Calculations on CsNiAs (space group Pnma) with r²SCAN yield a largest atomic magnetic moment of 0.41 Bohr magnetons, a volume magnetization μ0M of 0.00 T, a modulus of the electron spin polarization P(EF) of 0.0 % and an E(lowest non-FM order) − E(FM) of -1 meV per magnetic atom. With r2SCAN+U, we obtain for Cl₅Fr₃Ni (space group P2₁/m) a largest atomic magnetic moment of 1.67 Bohr magnetons, a volume magnetization μ0M of 0.00 T and an E(lowest non-FM order) − E(FM) of -3 meV per magnetic atom.